DFT results

Co$_4$Si (I4/m) | MACE-MPA-0 (machine-learned potential) | volume: 10.7 Å³/atom
Li$_2$LaAlO$_4$ (I$\bar{4}$2m) | DFT (PBEsol) (remark: without LO-TO splitting) | top optical phonon: 679 cm-1
Zn$_2$Hg$_2$Se$_2$STe (Pm) | r2SCAN meta-GGA | volume: 26.4 Å³/atom
Rh$_5$Al (P4/mmm) | HSE06 hybrid DFT | density of states within about 0.2 eV of the Fermi level: 0.690 states/eV per atom
Cs$_4$MoWO$_4$S$_4$ (C2) | LAK (remark: doubtful: it includes the strain energy of another functional's geometry) | energy of formation: -1.87 eV/atom
SrPdO3 (P6322) | r2SCAN meta-GGA (remark: without LO-TO splitting) | top optical phonon: 616 cm-1
Cs$_4$Na$_2$Li$_2$TeSe$_3$ (Fmm2) | HSE06 hybrid DFT | lattice constant a: 9.893 Å | lattice constant b: 9.987 Å | lattice constant c: 16.28 Å | density: 3.948 g/cm³ | mean distance to the nearest neighbour: 3.131 Å | shortest distance from Se to its first shell of neighbours: 2.782 Å
KBa$_2$AsO$_5$ (Immm) | evGW@r2SCAN | calculated smallest direct gap: 4.749 eV
Cd$_5$OSe$_4$ (I$\bar{4}$m2) | RS-DDH | calculated band gap: 1.21 eV
Co$_2$Fe (C2/c), +2.4% [010] uniaxial strain | r2SCAN meta-GGA | net moment: 2.06 μB/atom
Al5PAsSb3 (Imm2), at 2 GPa | r2SCAN meta-GGA | volume: 25.4 Å³/atom
phosphorus mononitride (PN) (C2/m) | rev-vdW-DF2 (remark: doubtful) | lattice constant c: 8.938 Å